DFT (r2SCAN) predicts that TiCr2Na3S6 in #12 has an average spin moment m_s per Cr site including the moments it induces of 3 μB and an average spin moment m_s per Ti site including the moments it induces of 1 μB.